Pd4AuGa (Cmmm) was studied in r2SCAN, where its elastic constant (C11) equals 205 GPa, its elastic constant (C12) equals 163 GPa, its elastic constant (C13) equals 129 GPa, its elastic constant (C22) equals 193 GPa, its elastic constant (C23) equals 174 GPa and its elastic constant (C33) equals 203 GPa. ScCuZn$_2$ (F-43m, #216) was studied in r2SCAN, where its states at the Fermi level equals 0.36 per eV per atom. La$_3$IrAl$_3$Ge$_2$ (P-62m, #189) was studied in r2SCAN, where its volume equals 22.6 Å³ per atom. Within r2SCAN+rVV10, C$_{16}$H$_{40}$As$_2$N$_2$Se$_6$ (P-1, #2) is found to have a quadrupole coupling size (N) of 0.088 MHz and a highest NQR line (N) of 0.086 MHz.